Q: What does r²SCAN give for NiPdSi (P-62m) (remark: doubtful)?
A: The E_VRH is 122.5 GPa.

Task: estimate the PBEsol result for Mg2MnCoNi4N2 (I4/mmm) (remark: not the ground state; doubtful: two programs disagree under PBEsol).
Answer: E_VRH 207.2 GPa, largest local magnetic moment (spin contribution) 2.417 μ_B, Voigt-Reuss-Hill Poisson ratio ν_VRH 0.304 and longitudinal sound velocity v_l (polycrystalline) 6.573 km/s